Computed values

Sn5In in P-1, triclinic by r²SCAN (remark: metallic, and in good metals electrons carry most of the heat) => bulk modulus divided by modulus of rigidity 2.25, speed of sound (longitudinal) 3.38 km s⁻¹, transverse sound velocity 1.78 km s⁻¹, Debye sound velocity v_D 1.99 km s⁻¹, Debye temp. 197 K, glass limit of κ_lat 0.43 W/(m·K)